BaO6SrZr2 (P4/mmm), under +6.75% shear between [100] and [001]
functional: DFT-PBEsol
CBM effective mass: 0.49 mₑ

C2SiTi (P63mc)
functional: DFT (r2SCAN)
CBM effective mass: 0.69 mₑ

Ca2O6SnTi (P4/mmm), pressure: 12 GPa
functional: DFT (r2SCAN)
remark: doubtful
CBM effective mass: 0.65 mₑ

FeO3Sb (R3c)
functional: DFT-PBEsol
remark: doubtful
CBM effective mass: 6.67 mₑ

Ga4TeSeS2, sheet
functional: DFT (r2SCAN)
CBM effective mass: 0.23 mₑ

Mo4SSe7 (Pm), +2% uniaxial strain along [100], other dimensions held
functional: GFN1-xTB (tight binding)
remark: doubtful: it relaxed to a cell whose proportions differ from the given one's by over 8%
CBM effective mass: 0.96 mₑ

anatase (O2Ti), under biaxial strain of +1.6% in the (100) plane
functional: DFT (r2SCAN)
CBM effective mass: 0.65 mₑ
experiment: unstrained O2Ti (anatase, I41/amd): electron mass 1 m_e (single crystal)

AlNbO6Pb2 (Pmm2)
functional: DFT-PBE
remark: doubtful
CBM effective mass: 1.07 mₑ

LaNaO6Ti2 (P4/mmm)
functional: DFT-PBE
remark: doubtful
CBM effective mass: 0.65 mₑ

Ba2O6SnTi (Amm2), uniaxial ε_[100] = +2.4%, ε⊥ = 0
functional: optB88-vdW
CBM effective mass: 0.37 mₑ

LiGaMo2O8 (P-1), -3.6% biaxial strain in the (010) plane, other dimensions held
functional: r2SCAN+SOC
CBM effective mass: 5.55 mₑ

Pt4S7Se, sheet
functional: DFT-PBE
CBM effective mass: 0.88 mₑ

MoO9W2 (Cmmm)
functional: DFT-PBEsol
remark: doubtful: the gap is so narrow that the bands may be inverted
CBM effective mass: 0.22 mₑ

Al3BN6Y2 (Cm), cell parameters taken from In2Al3BN6
functional: GLLB-SC
remark: doubtful
CBM effective mass: 0.64 mₑ

In2N5Sc2Y (Amm2)
functional: DFT (r2SCAN)
CBM effective mass: 0.34 mₑ

GeN8Si3Zn4 (P-4)
functional: mBJ
CBM effective mass: 0.33 mₑ